Calculated properties

Br in place of one Ru atom 2.3 Å below the stepped Ru(10-15) surface / rev-vdW-DF2 (remark: metastable, as the impurity lies over 1 eV lower away from the site) / height of Br above the clean surface's top atoms: -1.69 Å / displacement of Br from the lattice site: 0.69 Å / distance from Br to the nearest Ru: 2.40 Å / Bader charge of Br: -0.18 e / largest displacement of a host atom: 0.34 Å
Br substituting for one Ta atom at a depth of 4.6 Å in Ta(110) / rev-vdW-DF2 / height of Br above the clean surface's top atoms: -4.87 Å / displacement of Br from the lattice site: 0.32 Å / distance from Br to the nearest Ta: 2.70 Å / Bader charge of Br: -0.77 e / largest displacement of a host atom: 0.09 Å
Al3Sc(111) slab with one Br atom substituted at the Al site 2.5 Å below its Al/Sc-terminated surface / rev-vdW-DF2 (remark: metastable, as the impurity lies over 1 eV lower away from the site) / height of Br above the clean surface's top atoms: -2.27 Å / displacement of Br from the lattice site: 0.36 Å / distance from Br to the nearest Sc: 2.68 Å / distance from Br to the nearest Al: 2.88 Å / Bader charge of Br: -0.96 e / largest displacement of a host atom: 0.37 Å
substitutional Br at a top-layer Si site of the Si-terminated CoSi2(111) surface, Br does not stay on-site when relaxed / rev-vdW-DF2 / height of Br above the clean surface's top atoms: 0.81 Å / displacement of Br from the lattice site: 0.81 Å / distance from Br to the nearest Co: 2.57 Å / Bader charge of Br: -0.35 e / largest displacement of a host atom: 0.09 Å
Ni/Si-terminated NiSi(010) with one Si atom 3.3 Å below the surface replaced by Br, axis convention b < a < c / rev-vdW-DF2 / height of Br above the clean surface's top atoms: -3.22 Å / displacement of Br from the lattice site: 0.16 Å / distance from Br to the nearest Ni: 2.34 Å / Bader charge of Br: -0.30 e / largest displacement of a host atom: 0.29 Å
Br substituting for one Cu atom at a depth of 3.6 Å in Cu(100) / rev-vdW-DF2 / height of Br above the clean surface's top atoms: -3.55 Å / displacement of Br from the lattice site: 0.01 Å / distance from Br to the nearest Cu: 2.62 Å / Bader charge of Br: -0.38 e / largest displacement of a host atom: 0.21 Å
Br substituting for one Al atom at a depth of 5.8 Å in Al-terminated RuAl(100) / rev-vdW-DF2 / height of Br above the clean surface's top atoms: -5.76 Å / displacement of Br from the lattice site: 0.04 Å / distance from Br to the nearest Ru: 2.56 Å / distance from Br to the nearest Al: 3.02 Å / Bader charge of Br: -0.22 e / largest displacement of a host atom: 0.12 Å
Br substituting for one Rh atom at a depth of 5.2 Å in Rh(110) / rev-vdW-DF2 / height of Br above the clean surface's top atoms: -4.95 Å / displacement of Br from the lattice site: 0.28 Å / distance from Br to the nearest Rh: 2.49 Å / Bader charge of Br: -0.07 e / largest displacement of a host atom: 0.13 Å
Br in place of one Si atom 5.6 Å below the Si-terminated ZrSi2(021) surface, axes c < a < b / rev-vdW-DF2 / height of Br above the clean surface's top atoms: -5.51 Å / displacement of Br from the lattice site: 0.17 Å / distance from Br to the nearest Zr: 2.69 Å / distance from Br to the nearest Si: 2.81 Å / Bader charge of Br: -0.78 e / largest displacement of a host atom: 0.71 Å
Br in place of one Si atom 3.1 Å below the Si-terminated PtSi(011) surface, axes b < a < c / rev-vdW-DF2 / height of Br above the clean surface's top atoms: -2.94 Å / displacement of Br from the lattice site: 0.28 Å / distance from Br to the nearest Pt: 2.61 Å / distance from Br to the nearest Si: 3.12 Å / Bader charge of Br: -0.16 e / largest displacement of a host atom: 0.64 Å
single Br-for-Ti substitution in the uppermost atomic plane of Ti(0001), Br does not stay on-site when relaxed / rev-vdW-DF2 (remark: magnetic, but relaxed without spin; metastable, as the impurity lies lower away from the site) / height of Br above the clean surface's top atoms: 1.84 Å / displacement of Br from the lattice site: 2.31 Å / distance from Br to the nearest Ti: 2.61 Å / Bader charge of Br: -0.71 e / largest displacement of a host atom: 0.14 Å
Br substituting for one Sc atom at a depth of 2.6 Å in Sc-terminated ScSi(010), axes c < a < b, Br relaxes off the site / rev-vdW-DF2 (remark: run without spin, though it may be magnetic) / height of Br above the clean surface's top atoms: -3.43 Å / displacement of Br from the lattice site: 0.80 Å / distance from Br to the nearest Si: 2.42 Å / distance from Br to the nearest Sc: 2.95 Å / Bader charge of Br: -0.75 e / largest displacement of a host atom: 0.46 Å
Br-substituted C54-TiSi2(111) (Si-terminated, one Si → Br, site depth 3.1 Å), crystal axes a, b, c in order of increasing length / rev-vdW-DF2 (remark: the clean surface is partly reconstructed) / height of Br above the clean surface's top atoms: -3.13 Å / displacement of Br from the lattice site: 0.05 Å / distance from Br to the nearest Ti: 2.54 Å / distance from Br to the nearest Si: 2.74 Å / Bader charge of Br: -0.72 e / largest displacement of a host atom: 0.33 Å
Br substituting for one Si atom at a depth of 1.4 Å in Si-terminated NiSi2(111), Br does not stay on-site when relaxed / rev-vdW-DF2 (remark: metastable, as the impurity lies over 1 eV lower away from the site) / height of Br above the clean surface's top atoms: 0.17 Å / displacement of Br from the lattice site: 1.61 Å / distance from Br to the nearest Ni: 2.41 Å / distance from Br to the nearest Si: 2.61 Å / Bader charge of Br: -0.40 e / largest displacement of a host atom: 0.59 Å
Al/Ni-terminated NiAl(110) with one Ni atom 4.2 Å below the surface replaced by Br / rev-vdW-DF2 / height of Br above the clean surface's top atoms: -4.04 Å / displacement of Br from the lattice site: 0.11 Å / distance from Br to the nearest Al: 2.61 Å / distance from Br to the nearest Ni: 2.89 Å / Bader charge of Br: -1.14 e / largest displacement of a host atom: 0.31 Å
Br in place of one Si atom in the top plane of the Si-terminated tetragonal MoSi2(112) surface, Br relaxes off the site / rev-vdW-DF2 (remark: metastable, as the impurity lies lower away from the site) / height of Br above the clean surface's top atoms: 1.20 Å / displacement of Br from the lattice site: 1.64 Å / distance from Br to the nearest Mo: 2.59 Å / Bader charge of Br: -0.49 e / largest displacement of a host atom: 0.26 Å